We ran DD-RSH-CAM on Ta on Zn's site in Zn4SeS3 (P-43m) (an ordered alloy) and found that its nearest-neighbor Ta-S distance (charge state 0) is 2.34 Å, its magnitude of the Ta displacement from its lattice site for defect charge 0 is 0.43 Å, its nearest-neighbor Ta-S distance (charge state -1) is 2.42 Å and its magnitude of the Ta displacement from its lattice site for defect charge -1 is 0.36 Å.